We ran r2SCAN on trigonal CdAsP (P3m1) (remark: without LO-TO splitting) and found that its highest phonon wavenumber at q = 0 (without LO–TO splitting) is 285 cm⁻¹.